Computed values

a mean-field microkinetic model on rev-vdW-DF2 (worse than guessing on published processes) predicts that thermal ALD of NbSi2 on Si-terminated NbSi2(10-12) from Nb(CH3O)5, then Si3H8 (doses: 10 Pa for 2 s then 100 Pa for 10 s, with 5 s purges) (remark: this model missed its lab check; growth from the precursor alone may be false; the model has no sink for the precursor's carbon, so any that stays limits growth; saturation is unsure, as dense layers rebuild the surface; unlimited, CVD-like growth from an endless supply of gas, with solid C favoured; not yet steady) has a net areal density of Nb atoms added per cycle at 400 °C of 0.24 atoms/nm² and a net areal density of Si atoms added per cycle at 400 °C of 0.49 atoms/nm².